Formula  Space group  Method  Remark  Formation energy [eV/atom]  observed
Mn2 Pb2 S3 Te1  Pm  HSE06 hybrid DFT  not the ground state  -0.7  -
intermetallic CaRuSn  P4/nmm  PBEsol+SOC  doubtful: it includes the strain energy of another functional's geometry  -0.4  -
Ru4Zn2AlGe  P4/mmm  SevenNet-l3i5 (machine-learned potential)  -  -0.2  -
titanium oxide (TiO₂)  C2/m  DFT (PBEsol)  doubtful: two programs disagree under PBEsol  -3.1  TiO2 (phase not stated): formation enthalpy -944.7 kJ/mol (298 K)
S8 Sn1 Ti1 W1 Zr1  P-1  AM05  doubtful: it includes the strain energy of another functional's geometry  -0.8  -
Ti3HfCN3  I4mm  DFT (PBEsol)  -  -1.7  -
intermetallic Rh₄Cu  I4/m  SOGGA  -  0.1  -
HfNb3C2P2  P3m1  HSE06 hybrid DFT  -  -1.0  -
In4LaCd  P4/mmm  OFR2  -  -0.2  -
Au2 Mg1 S4 Si1  Pmn2₁  r²SCAN+SOC  doubtful: it includes the strain energy of another functional's geometry  -0.6  -
Be1 Cd3 Se1 Te3  Pmm2  DFT-LDA  -  -0.4  -
intermetallic Zr₂HfGa₅  I4mm  PET-OMat-S (machine-learned potential)  -  -0.5  -
barium calcium fluoride (BaCa₂F₆)  Immm  PET-MAD-S 1.6 (machine-learned potential)  -  -4.2  -
Hg2 S1 Te3 Zn2  R3m  MACE-MPA-0 (machine-learned potential)  -  -0.3  -
intermetallic Sc₂Pd₂HgAu  Amm2  RPA@r²SCAN  -  -0.8  -
Hf2 O1 Pb1 S5 Sr1  Imm2  r2SCAN meta-GGA  -  -1.9  -